Simulation summary

Within G0W0 from r2SCAN (with r2SCAN's spin-orbit coupling added), TlBaBiTeO6 (space group P4/nmm, #129) is found to have a computed minimum direct band gap (G0W0+SOC) of 3.35 eV and a computed minimum direct gap minus fundamental gap from G0W0 with spin-orbit coupling of 0.53 eV.
Ca9ReO9 (space group P4/nmm, #129) was studied in r2SCAN, where its shear elastic modulus equals 83 GPa and its Young's modulus (Y) equals 202 GPa.
Interstitial Ga in Ca3Al2P4 (space group C2/c) was studied in the study of a defect (r2SCAN, against HSE06's band edges), where its formation energy of the defect with the Fermi level at mid-gap, under growth conditions that favour it equals 2.30 eV and its midgap interstitial formation energy E_form relative to the elemental phase equals 2.25 eV.
Within LDA, the (041) surface of YGe3 (space group Cmcm, #63) is found to have a work function φ of 4.45 eV.
Within r2SCAN+rVV10, RbCu2I3 (space group Pnma) is found to have a density ρ of 4.99 g/cm3, an energy relative to competing phases of 5 meV per atom and an E_coh of 2.94 eV per atom.
The (100) surface of Pd2PtAl6 (space group P1, #1) was studied in RPA, on RPBE's structures, where its adsorption energy of CO in the random phase approximation equals -0.56 eV.
Ta5Ru14Sn9 (space group I4/mmm) was studied in r2SCAN, where its density ρ equals 12.43 g/cm3, its energy relative to competing phases equals 34 meV per atom, its E_coh equals 5.87 eV per atom and its D(EF) equals 0.27 per eV per atom.
The (1-11) surface of NiFeTi2O6 (space group P1, #1) (on: cation) was studied in r2SCAN+U (remark: with the H2O split), where its H2O adsorption energy at a metal or metalloid cation site equals -1.28 eV and its cation-site adsorption energy of CO relative to that of H2O equals 0.62 eV.
Within r2SCAN+U, FeAl12Mo11O36 (space group Cm, #8) is found to have a density ρ of 4.68 g/cm3 and an energy relative to competing phases of 92 meV per atom.
Within r2SCAN+rVV10, HfGeSb6Te12 (space group P3m1, #156) is found to have a net spin moment of 0.00 μB/atom.
Within r2SCAN, the (110) surface of CuZn2Al (space group Pmm2, #25) is found to have a surface energy of 0.86 J/m².
Within r2SCAN, RbPd2As2 (space group C2/m, #12) is found to have a density ρ of 5.92 g/cm3, an energy relative to competing phases of -33 meV per atom, an E_coh of 3.48 eV per atom and a D(EF) of 0.27 per eV per atom.